Calculated properties

Task: estimate the ωB97X-D3(BJ) result for gaseous LaCp2Br⁻ (doublet, anion of: bromobis(cyclopentadienyl)lanthanum).
Answer: shortest La–C bond length (central atom to ligand) 2.780 angstrom, center-to-ligand d_max(La–C) 2.844 angstrom, R_La–Br 2.873 angstrom, smallest Br–La–Cp(centroid) angle 110 deg, Br-La-Cp angle (max.) 112 deg and ∠(Cp_cent–La–Cp_cent) 126 deg